When an I_{S} center in TiPt2SSe5 (No. 156) (substitution level 1/4) is calculated with MS1 (remark: doubtful: it includes the strain energy of another functional's geometry), the substitutional energy is 0.82 eV.
We ran PBEsol on the beryllium mercury sulfide Be3HgS4 (No. 215) and found that its conduction-band effective mass is 0.21 m_e.
When a Mn_{Cr} center in zirconium chromium silicide Zr2Cr3Si (No. 194) (substitution level 1/18) is calculated with r²SCAN, the lattice parameter along the a axis is 4.963 Å, the cell parameter along the c axis is 8.357 Å, the mean dopant-site bond length (CN = 6) is 2.503 Å and the relative change in volume per atom is -0.249 %.
When a neutral V_{C} center in zirconium gold tin carbide Zr4AuSnC2 (No. 187) (simulation box of 32 atoms) is calculated with r²SCAN, the electronic density of states near the Fermi level (within about 0.4 eV) is 0.526 states/eV per atom.
We ran r2SCAN+rVV10 on a neutral V_{Mn} center in MnIr7 intermetallic (No. 139) (simulation box of 32 atoms) and found that its electronic density of states near the Fermi level (within about 0.4 eV) is 0.963 states/eV per atom, its spin polarization around the Fermi energy is 8.06 %, its net spin magnetisation per cell is 3.653 Bohr magnetons and its largest local spin magnetic moment μ_spin is 3.764 Bohr magnetons.
When Mg2TiGa intermetallic (No. 123) is calculated with LDA, the electronic density of states near the Fermi level (within about 0.4 eV) is 0.547 states/eV per atom.
When a neutral V_{Ga} center (site 1 of 4) in Ga2AlPAs2 (No. 156) (simulation box of 48 atoms) is calculated with LDA, the largest local spin magnetic moment μ_spin is 0.167 Bohr magnetons.
When Ni substituting for Pt (11-fold site) in LaPt6Ge3Si (P-6m2) (1 in 18) is calculated with PBEsol, the substitutional energy is 0.36 eV.
We ran rev-vdW-DF2 on a (100) thin film of strontium indium nitride SrInN (slab thickness of about 10 Å, indexed in the ordered cell, In atoms nearest the surface replaced with Li) and found that its calculated band gap is 0.00 eV.
We ran r²SCAN on Ti6Si3N2 (No. 12) and found that its mean Si–neighbor distance (6 nearest neighbors) is 2.628 Å.
When a neutral Ag vacancy (12-fold site) in Ag6Sn5 (C2/m) (33-atom cell) is calculated with LDA, the electronic density of states near the Fermi level (within about 0.4 eV) is 0.364 states/eV per atom.
We ran AM05 on Al substituting for Ga in MgPt5Ga (P4/mmm) (1 in 4) (remark: doubtful: it includes the strain energy of another functional's geometry) and found that its substitutional energy is -0.60 eV.
When a neutral V_{N} center (2-fold site) in BaN3Cl (No. 11) (simulation box of 30 atoms) is calculated with HSE06, the calculated largest eigenvalue gap in the neighborhood of the Fermi level is 3.737 eV, the calculated energy gap between occupied and unoccupied states is 1.686 eV and the net spin magnetisation per cell is 1 Bohr magnetons.
We ran LDA on Ca2In2S5 (P-3m1) and found that its conduction-band effective mass is 0.17 m_e.
When the tin molybdenum platinum selenide SnMoPtSe6 (No. 8) is calculated with r²SCAN, the calculated band gap is 0.00 eV.
We ran r²SCAN on Pt substituting for Ni (site 2 of 3) in Ni8In2Bi (P4/mmm) (1 in 32) and found that its lattice parameter along the a axis is 3.716 Å, its cell parameter along the c axis is 11.07 Å, its mean dopant-site bond length (CN = 12) is 2.665 Å and its relative change in volume per atom is 1.077 %.
When a Mo_{Zr} center (site 3 of 3) in hafnium zirconium nitride HfZr5N5 (No. 2) (substitution level 1/15) is calculated with r²SCAN, the electronic density of states near the Fermi level (within about 0.4 eV) is 0.370 states/eV per atom.
When the (010) surface of Ga3Al2P4Sb (Imm2) (5.9 Å film) is calculated with LDA, the electron work function is 5.03 eV.
When the (10-10) surface of RuCoNi2 (R-3m) (4.4 Å film) is calculated with PBEsol, the magnetic moment per atom is 0.78 μ_B/atom.
When Ta9VMo6 intermetallic (No. 8) (close dopant pair) is calculated with LDA, the electronic density of states near the Fermi level (within about 0.4 eV) is 0.921 states/eV per atom.
We ran LDA on Ca3GeS4 (No. 25) and found that its calculated largest eigenvalue gap in the neighborhood of the Fermi level is 1.297 eV and its calculated energy gap between occupied and unoccupied states is 1.297 eV.
When the (001) face of manganese copper sulfide Mn4CuS8 (No. 216) (film thickness 9.2 Å) is calculated with r²SCAN (remark: not the ground state), the mean NN distance is 2.313 Å, the height difference between the highest and lowest nuclei in the film is 7.590 Å and the min. internuclear distance is 2.263 Å.
When the zirconium aluminum oxide Zr6AlO (No. 148) is calculated with r²SCAN, the lattice parameter along the a axis is 8.476 Å, the cell parameter along the c axis is 7.647 Å, the crystallographic density D_x is 6.181 g cm⁻³, the mean NN distance is 2.374 Å and the mean Al–neighbor distance (12 nearest neighbors) is 3.141 Å.
We ran HSE06 on the gadolinium titanium carbide GdTi7C8 (No. 69) (close dopant pair) and found that its electronic density of states near the Fermi level (within about 0.4 eV) is 0.162 states/eV per atom, its spin polarization around the Fermi energy is 1.08 %, its net spin magnetisation per cell is 13.84 Bohr magnetons and its largest local spin magnetic moment μ_spin is 6.900 Bohr magnetons.